Formula & Method & Shortest distance across [Å] & Interface dipole [eV] \\
\hline
cubic TiN(100) on top of rhombohedral Sb$_{2}$TeSe$_{2}$(0001) & r2SCAN+rVV10 & 3.14 & -1.17 \\
face-centered cubic Pt(100) on top of tetragonal Ba$_{2}$PbO$_{4}$(001) & r2SCAN+rVV10 & 2.00 & 3.50 \\
face-centered cubic Pb(111) on top of tetragonal HgCdTe$_{2}$(112) [zincblende (110)] & r2SCAN+rVV10 & 2.91 & -0.966 \\
face-centered cubic Au(111) on top of rhombohedral MgCN$_{2}$(01$\bar{1}$2) & r2SCAN+rVV10 & 2.63 & 0.807 \\